Compound; Symmetry; Case; Method; Remark; Result
SiO₂/GaN structure with polar interfaces; -; "Ga dangling bond (backed by three N) (charge 0; spin moment 1 μB; 0.7 Å into the GaN from the interface at the Ga face (0001) of GaN; nearest its centre are Ga at 0.0 Å, N at 2.0 Å and N at 2.0 Å) in a stack"; PBEsol on HSE06 geometries; "atoms' shifts narrowly missed their lab check; one small model of the interface"; "initial-state Ga 2p binding-energy shift caused by the defect (one atom 0.0 Å from the defect's centre) 0.34 eV; initial-state N 1s binding-energy shift caused by the defect (mean over 2 atoms 2.0 Å from the defect's centre, the lower in value of 2 sorts there) 0.08 eV; initial-state N 1s binding-energy shift caused by the defect (one atom 2.0 Å from the defect's centre, the higher in value of 2 sorts there) 0.14 eV; initial-state Ga 2p binding-energy shift caused by the defect (mean over 5 atoms 3.1 Å from the defect's centre) 0.02 eV; initial-state O 1s binding-energy shift caused by the defect (one atom 3.1 Å from the defect's centre) 0.05 eV; initial-state Ga 2p binding-energy shift caused by the defect (mean over 2 atoms 3.2 Å from the defect's centre, the lower in value of 2 sorts there) 0.02 eV"
α-alumina; No. 167; Si_Al-Mg_Al, charge -1, spin 1/2, about C1 symmetry, nucleus: Mg with 6 O at 1.94 to 2.09 Å, part of the defect, 3.11 Å from the atom with the most spin; HSE06; "this charge is never the stable one; the isotropic part lacks core polarization"; "principal ²⁵Mg hyperfine value (smallest in size) -0.14 MHz; principal ²⁵Mg hyperfine value (middle in size) -0.23 MHz; principal ²⁵Mg hyperfine value (largest in size) -0.45 MHz"